1. Pb3Gd (space group R-3m): DFT-r2SCAN density of states within about 0.4 eV of the Fermi level 0.654 states/eV per atom, spin polarisation near the Fermi level -9.04 %, largest spin moment on one atom 7.164 μB
2. W2Ba3N6 (space group I4/mmm): SevenNet-l3i5 (machine-learned potential) energy of formation -0.84 eV per atom
3. CaS2 (space group I4/mcm): DFT (LDA) bulk modulus 69 GPa
4. alpha-WP2, under uniaxial strain of -1.5% in the [100] direction: HSEsol density of states within about 0.2 eV of the Fermi level 0.154 states/eV per atom, energy relative to the unstrained cell 4.574 meV/atom, uniaxial stress, positive in tension -6.954 GPa
5. Se2S (space group C2), +1.2% biaxial strain in the (010) plane: r2SCAN+D3(BJ) energy relative to the unstrained cell 1.353 meV/atom, mean in-plane stress, positive in tension 0.716 GPa
6. ZnAg5 (space group Pmmm): DFT-r2SCAN density of states within about 0.2 eV of the Fermi level 0.234 states/eV per atom
7. Li2YScSeS3 (space group Pm): evGW0@r2SCAN computed band gap 3.37 eV
8. HgCd2ZnS3Se (space group Pm): SevenNet-l3i5 (machine-learned potential) energy of formation -0.53 eV per atom
9. PtPd2V (space group P4/mmm), biaxially strained by -2.4% in the (100) plane, cell otherwise fixed: DFT-PBEsol density of states within about 0.2 eV of the Fermi level 1.013 states/eV per atom, mean Fermi velocity 2.476 10⁵ m/s, spin polarisation near the Fermi level 84.20 %, largest spin moment on one atom 1.267 μB, energy relative to the unstrained cell 28.52 meV/atom, mean in-plane stress, positive in tension -14.30 GPa
10. NbHfScO6 (space group P-31c): SevenNet-0 (machine-learned potential) elastic constant C44 73.50 GPa, Poisson's ratio (Hill average) 0.301, longitudinal speed of sound in a polycrystal 6.317 km/s, transverse speed of sound in a polycrystal 3.371 km/s, elastic Debye temperature 485.0 K
11. Ga2Sc (space group Cmcm): HSEsol computed band gap 0.00 eV
12. ZnSrBaAs2 (space group Cmc21): DFT-HSE06 (remark: without LO-TO splitting) top optical phonon 188 cm⁻¹
13. PtAu (space group P4/nmm): HISS computed band gap 0.00 eV [lab value: Au0.5Pt0.5 (alloy): band gap = 0 eV (metallic, no gap)]
14. Sn2Cd2As2PSb (space group C2): DFT-r2SCAN energy of formation -0.16 eV per atom
15. NiSc2As (space group Amm2), ε_biax = -3% in the (001) plane: PET-OMat-S (machine-learned potential) energy relative to the unstrained cell 21.28 meV/atom, mean in-plane stress, positive in tension -6.533 GPa
16. WPt3 (space group Pm-3m): HSE03 lowest optical phonon at the zone centre (negative if imaginary) 97.57 cm⁻¹
17. Ta3Ru4Cu (space group Pmmm), +1.5% uniaxial strain along [001]: MACE-MPA-0 (machine-learned potential) lowest optical phonon at the zone centre (negative if imaginary) 81.54 cm⁻¹
18. Ga2ZnAuLa (space group I-4m2): DFT-HSE06 (remark: without LO-TO splitting) top optical phonon 228 cm⁻¹
19. TlSbTe2 (space group R3m): r2SCAN+rVV10 energy of formation -0.23 eV per atom
20. Au5Ta (space group C2/m), ε_biax = +1.5% in the (001) plane: DFT-PBEsol (remark: without LO-TO splitting) top optical phonon 157 cm⁻¹
21. Sc6Se3TeO2 (space group C2/m): DFT-r2SCAN volume 18.1 Å³ per atom
22. Al3NiPtRh (space group P3m1), biaxially strained by -4.5% in the (0001) plane, cell otherwise fixed: MACE-MPA-0 (machine-learned potential) energy relative to the unstrained cell 86.88 meV/atom, mean in-plane stress, positive in tension -26.03 GPa
23. SrGe2BrCl5 (space group Cm): DD-r2SCANH (remark: doubtful: the cells may differ in a second way, such as a distortion that only some of them made, so their differences needn't come from the stated change) computed band gap 4.51 eV
24. WTiB2 (space group Amm2): OFR2 energy of formation -0.80 eV per atom
25. W5Ta4 (space group P-3m1): DFT-HSE06 volume 16.7 Å³ per atom
26. AlB4N5 (space group I-4m2): r2SCAN50 computed band gap 7.64 eV
27. ordered AlAs0.4P0.6 (space group R3m), ε_biax = +0.75% in the (0001) plane: DFT-r2SCAN volume 21.7 Å³ per atom
28. Pb3SnIr2 (space group Pn-3m), shear strain of +3% between the [001] and [110] directions: optB88-vdW energy relative to the unstrained cell 1.020 meV/atom, shear stress 0.445 GPa
29. AuFe4Zr (space group F-43m), ε_biax = -0.5% in the (001) plane: EAM (force field) volume 13.4 Å³ per atom
30. CaMgBiBr (space group R-3m): PBEsol+D3 (remark: doubtful: it relaxed to a cell whose proportions differ from the given one's by over 8%) energy of formation -1.27 eV per atom
31. Ag4Ge2TeS5 (space group Cm): DFT-HSE06 energy of formation -0.28 eV per atom
32. VCa5O6 (space group C2/m), under uniaxial strain of -2% in the [010] direction: MVS (remark: not the ground state) largest spin moment on one atom 2.594 μB